LAK run on LaMg4Cu (space group P-62m), r2SCAN structure finished: ballistic-limit conductance per cross-sectional area, current crossing the (0001) plane = 0.586 ×10¹⁵ S/m², ballistic-limit conductance per cross-sectional area, current crossing the (101̄0) plane = 0.253 ×10¹⁵ S/m², ballistic-limit conductance per cross-sectional area, current crossing the (112̄0) plane = 0.256 ×10¹⁵ S/m², ballistic-limit conductance per cross-sectional area, current crossing the (101̄1) plane = 0.547 ×10¹⁵ S/m²
r2SCAN run on a Si dangling bond (backed by three N) with P in place of the Si near the interface of SiO2 on Si3N4, 6.8 Å into the amorphous Si3N4 from interface 1 (remark: one site in one model; a metastable level in HSE06; the same calculation in HSE06 missed its lab check) finished: Fermi level above the amorphous Si₃N₄ VBM at which charge states +2 and +1 have equal formation energy = 1.31 eV, Fermi level above the amorphous Si₃N₄ VBM at which charge states -1 and -2 have equal formation energy = 2.41 eV
transition-state theory on r2SCAN+rVV10 run on OH-terminated amorphous Al₂O₃ (7.2 OH nm⁻²), reaction C10H23OSi* + H* → C10H24OSi at a full inhibitor layer of (dimethylamino)dimethyl(octyl)silane (bound by SiMe2(nOct)(NMe2) + H* → SiC10H23* + C2H7N; 2.7 per nm²), cell footprint 1.11 nm² (remark: this method missed its lab check on layers' densities and losses; crowded by its periodic images; one patch of a glass that a learned potential made; the loss may only thin the layer; the slab has a lower form) finished: log10 of the net turnover frequency in s⁻¹ at 150 °C, neglecting competing reactions = -0.6, log10 of the net turnover frequency in s⁻¹ at 250 °C, neglecting competing reactions = 3.6, log10 of the net turnover frequency in s⁻¹ at 350 °C, neglecting competing reactions = 6.4, log10 of the net turnover frequency in s⁻¹ at 450 °C, neglecting competing reactions = 8.4
TASK run on O vacancy in the vicinity of the a-SiO₂/a-Hf₀.₅Zr₀.₅O₂ interface, interface 1, depth 2.7 Å into a-Hf₀.₅Zr₀.₅O₂, CN(Hf) = 2, CN(Zr) = 1 (remark: one site in one model; the glass itself may hold the carrier; includes a wider rearrangement of the stack; not converged with the cell's size; a lower structure may be missing; the same calculation in HSE06 missed its lab check) finished: Fermi level above the amorphous Hf₀.₅Zr₀.₅O₂ VBM at which charge states +2 and 0 have equal formation energy = 4.19 eV
PBEsol on HSE06 geometries run on alpha-quartz SiO₂, boron substitutional on silicon next to a nitrogen substitutional on oxygen, charge -1, spin 1/2, about C1 symmetry, nucleus: O with 1 B at 1.47 Å and 1 Si at 1.58 Å, 2.43 Å from the atom with the most spin finished: ¹⁷O hyperfine coupling (Axx + Ayy + Azz)/3 = -1.72 MHz, anisotropic part b of the ¹⁷O hyperfine interaction (A∥ = a_iso + 2b) = -5.99 MHz, ¹⁷O quadrupole coupling constant = -5.61 MHz, net spin within the atom's Voronoi cell = 0.034 electrons
HSE06 run on substitutional N at the O site in a-InGaZnO with In:Ga:Zn = 2:3:1, where the host O had one 1.87 Å bond to Ga and two bonds to In of 2.12 and 2.14 Å (remark: a learned potential made the glass; not checked against measurements, and a related check on crystals missed; a single hole may be bound too weakly; one site in one model) finished: effective two-electron correlation energy (U_eff) = -0.19 eV
CCSD(T)//PBE0-D3(BJ) run on gas-phase reaction GeH3(vinyl) → GeH2 + C2H4 (remark: not checked against measurements) finished: Δ‡H at 298 K (one step) = 235.7 kJ mol⁻¹
CCSD(T)//ωB97X-D3(BJ) run on the gas-phase dissociative ionization e⁻ + Al(NMe2) → Al⁺ + NMe2 + 2 e⁻ (remark: not checked against measurements) finished: Eth (thermochemical, 0 K) = 9.77 eV
r2SCAN run on H at the Σ7 (0001) twist grain boundary in hcp Ru, most stable site, one solute atom per 1.33 nm² finished: distance from the H solute to the nearest Ru atom = 2.01 angstrom, Q_Bader(H solute) = -0.24 e, Voronoi volume of the H solute = 8.5 Å³
rev-vdW-DF2//r2SCAN+rVV10 run on Cl-covered Si(001)-2×1, reaction SiH4(g) + Cl* → SiH3* + HCl(g) (exchange with a surface group; the two bonds swap partners) at a surface Ge atom next to Ge, 2.36 nm² cell (remark: not checked against measurements; other bonds change too) finished: energy of reaction between isolated reactants and isolated products = 0.19 eV, reaction energy from separated reactants to adsorbed products, before desorption = 0.34 eV
rev-vdW-DF2 run on atomic P adlayer on Rh(111), 1.01 nm² of surface per periodic cell (remark: the surface itself rearranges) finished: E_f per adsorbate at 19.9 nm⁻² (average, referenced to PH₃(g) and H₂(g)) = -0.74 eV
r2SCAN ΔSCF on r2SCAN+rVV10 geometries run on adsorbate-free W(110), C atom (bonded to 3 H and C; one of 2 alike) of intact adsorbed iPrOH, surface concentration Γ = 0.88 nm⁻² (remark: not checked against measurements) finished: initial-state part of the C 1s shift (relative to C bonded to 3 H and C in gaseous iPrOH, after adding the adsorbate-free surface's work function) = 1.42 eV
PBE0-D3(BJ) run on gaseous TiCl2(OH)2 finished: Ti-Cl internuclear separation (center-ligand) = 2.200 angstrom, Ti-O internuclear separation (center-ligand) = 1.769 angstrom, IAO partial charge of the central Ti atom = 1.40 e, Bader charge of the central Ti atom = 2.23 e
HSE06-D3//r2SCAN+rVV10 run on 3-hexyne adsorbed on 4H-SiC(0001), with one OH on each top Si atom, associative (non-dissociative) adsorption at 1.02 nm⁻² (remark: not checked against measurements; an idealized termination) finished: adsorption energy E_ads (negative = exothermic) = -0.52 eV
rev-vdW-DF2 run on CCHCHCHC on the Si-terminated C49-TiSi₂(021) surface (a < c < b) (remark: this method missed its lab check) finished: formation energy referenced to gas-phase CH₄ and H₂ = 5.85 eV
HSE06 run on V_O with added S near the a-Al₂O₃/a-InGaZnO₄ interface, 1.2 Å from interface 1 on the amorphous Al₂O₃ side (remark: one site in one model) finished: M_tot (spin) for charge state +1 = 1 μB, shortest bond length of the S atom, to Ga, charge state +1 = 2.239 angstrom, atomic charge of S in the intrinsic atomic orbital basis, charge state +1 = 0.02 e, Hirshfeld spin on the main spin-bearing atom, S, q = +1 = 0.73 μB
harmonic transition-state theory on r2SCAN+rVV10//rev-vdW-DF2 run on decomposition of adsorbed BN to B and N adatoms over nickel-terminated delta-Ni₂Si(100) (lattice constants ordered b < a < c) (remark: the same calculation in rev-vdW-DF2 missed its lab check on barriers; the saddle has no imaginary mode on a rigid slab; the surface itself rearranges) finished: lg(k_fwd/s⁻¹) at 200 °C = -8.5, lg(k_fwd/s⁻¹) at 300 °C = -4.8, lg(k_fwd/s⁻¹) at 400 °C = -2.2, log10 of the backward rate constant in site⁻¹ s⁻¹ at 300 °C and unit coverages = 5.4
harmonic transition-state theory on r2SCAN+rVV10//rev-vdW-DF2 run on elementary step SiCl₃N(CH₃)₂(ad) → N(CH₃)₂(ad) + SiCl₃(ad) on TiSi(210) terminated by Si atoms (axis order b < c < a) (remark: the same calculation in rev-vdW-DF2 missed its lab check on barriers; only an estimate, as no saddle converged) finished: lg(k_fwd/s⁻¹) at 200 °C = 1.0, lg(k_fwd/s⁻¹) at 300 °C = 2.9, lg(k_fwd/s⁻¹) at 400 °C = 4.2, log10 of the backward rate constant in site⁻¹ s⁻¹ at 300 °C and unit coverages = -3.6, log10 of the reactive sticking coefficient at 300 °C = -7.0
r2SCAN-D4//ωB97X-D3(BJ) run on dissociation of an isolated LaOCl molecule into LaO and Cl⁻ upon capture of a free electron (remark: not checked against measurements) finished: Eth (thermochemical, 0 K) = 1.41 eV
ωB97X-D3(BJ) run on gas-phase ligand exchange MoH2Cp2 + SiH2I2 → MoHCp2I + SiH3I finished: entropy change from separated reactants to the transition state on the singlet potential energy surface at 298 K and 1 bar = -165.3 J/(mol K), zero-point energy correction to the activation enthalpy from separated reactants (singlet pathway) = 3.1 kJ mol⁻¹
ωB97M-V//ωB97X-D3(BJ) run on the reactant complex of the gas-phase abstraction ZnCl2 + SiH3 → ZnCl + SiH3Cl, doublet (remark: not checked against measurements) finished: enthalpy relative to the separated reactants at 298 K = -27.0 kJ mol⁻¹
RPBE ΔSCF on r2SCAN+rVV10 geometries run on adsorbate-free Mo(110), C atom (in C12H11Mo; bonded to H, 2 C and Mo, and to Mo of the surface; C-C 1.43 to 1.47 Å, C-Mo 2.47 Å, C-surface Mo 2.70 Å) of reacted Mo(C6H6)2 (split into C12H11Mo (on Mo) and H (on Mo)), surface concentration Γ = 0.89 nm⁻² (remark: its lab check passed, but had no case like this; other products may be lower) finished: Fermi-referenced C 1s XPS binding energy calibrated to a single measured peak = 284.26 eV
r2SCAN+rVV10 run on MgCp2 adsorbed on hydroxylated monoclinic HfO2(-111), with 2.3 terminal OH, 2.3 bridging OH and 2.3 H2O per nm², associative (non-dissociative) adsorption at 0.76 nm⁻² (remark: partly dissociated, with a bond stretched by over 18%; a bond of the surface opens) finished: substrate deformation energy E_def,sub = 1.51 eV, distortion energy of the adsorbate, E_dist,ads = 2.52 eV, interaction energy of the deformed adsorbate and surface = -5.46 eV, dispersion component of the adsorption energy from the nonlocal correlation functional = -0.73 eV
r2SCAN+rVV10 run on an α-In2Se3-type monolayer of Ga2S3, at +4% biaxial strain, uniform polarization reversal at fixed lattice, starting with the fourfold metal below and sixfold above, s is the path length over all atoms (remark: not checked against measurements) finished: energy relative to the start at s = 2.22 Å = 9.8 meV per 5-atom cell
HSE06 (partly with r2SCAN force constants) + T-matrix and Boltzmann transport run on ZnInGaO4 (space group R3m), Cr on Zn's site, ordered model, charge +2, 2 unpaired electrons, no free-carrier scattering, averaged over directions (remark: the same calculation in r2SCAN missed its lab check on dopants that give free carriers; the defect's scattering is probably a little low; leaves out scattering by the defect's spin or reorientation; the real, disordered material conducts heat much less well) finished: κph (T = 300 K, n_def = 1 × 10¹⁷ cm⁻³) = 25.4 W m-1 K-1, kL (300 K, defect conc. 1e18 cm⁻³) = 25.3 W m-1 K-1, κL at 300 K with 1 × 10¹⁹ defects/cm³ = 24.8 W m-1 K-1, phonon thermal conductivity at 300 K and a defect density of 1 × 10²⁰ cm⁻³ = 21.2 W m-1 K-1, lattice thermal conductivity (LTC) with 1 × 10^21 defects/cm^3 at T = 300 K = 13.0 W m-1 K-1
r2SCAN run on Σ5 (430)/(100)[001] asymmetric tilt grain boundary in diamond-cubic C (remark: not checked against measurements) finished: work of separation, W_sep = 8.13 J/m^2
optB86b-vdW on r2SCAN geometries run on Mo₂N (space group I4₁/amd), solute Ag atoms, chemical-potential range limited by precipitation of the pure elements or by vacancies forming spontaneously, without other compounds as competing phases (remark: the same calculation in r2SCAN missed its lab check; the host's order may not be its lowest; the perfect host can distort, which makes this less sure; may not be converged with the cell's size; this route is in doubt) finished: activation energy for Mo-vacancy-mediated diffusion at equilibrium under Mo-rich conditions, referenced to the most stable site = 3.34 eV, N-rich equilibrium activation enthalpy of diffusion via V_Mo, with its most stable site as the zero of energy = 3.09 eV
HISS run on diamond cubic Si (space group Fd-3m), interstitial W, net spin 1 μB at charge +1 and 0 μB at charge 0 (remark: from an extrapolated curve; such barriers missed their lab check, and real ones can be far lower) finished: ΔEb for hole capture, q = 0 (classical, from potential energy curves along the configuration coordinate) = 0.73 eV
HSE06 run on O vacancy in the vicinity of the a-InGaZnO₄/a-HfO₂ interface, at a depth of 0.0 Å in amorphous HfO₂ from interface 1, with 2 Hf, 1 In and 1 Zn nearest neighbors (remark: one site in one model) finished: M_tot (spin) for charge state +1 = 1 μB, d_min(Zn-Hf) across the vacancy, q = +1 = 3.15 angstrom, Hirshfeld spin on the main spin-bearing atom, In, q = +1 = 0.44 μB
HSE06 run on N vacancy near the interface of Si₃N₄ on the polar faces of Al₀.₂₅Ga₀.₇₅N, 1.2 Å into the amorphous Si3N4 from interface 1, the metal face, (0001), of Al0.25Ga0.75N against Si3N4, at a site bonded to 1 Ga + 2 Si (remark: one site in one model; this method missed its lab check) finished: effective U for charge state +2 = -0.63 eV, effective U for charge state +1 = 2.21 eV, effective U for charge state 0 = 0.22 eV
HSE06 run on monoclinic ZrO₂ (space group P2₁/c), oxygen vacancy, charge -1, spin 1/2, on the O site with 4 Zr at a mean 2.21 Å, about C1 symmetry, nucleus: Zr with 6 O at 2.11 to 2.22 Å, 3.31 Å from the atom with the most spin (remark: hardly checked against measurements for such a metal; much of the isotropic part may be the PAW potential's error; the isotropic part is numerically unsure by about 3 MHz; the orbital term is left out, and may be large; the isotropic part lacks core polarization) finished: ⁹¹Zr principal hyperfine coupling constant of smallest magnitude = 13.9 MHz, A(⁹¹Zr) principal value (middle in magnitude) = 37.5 MHz, ⁹¹Zr hyperfine interaction tensor eigenvalue of greatest magnitude = 38.4 MHz
r2SCAN+rVV10 run on Cl substituting for Se in free-standing monolayer 1T-PtSe₂ (remark: a lower bound, as the guest's own compounds aren't counted; not checked against measurements) finished: energy of formation when neutral, platinum-rich, taking chlorine from Cl₂ gas = -0.23 eV, energy of formation when neutral, selenium-rich, taking chlorine from Cl₂ gas = 0.30 eV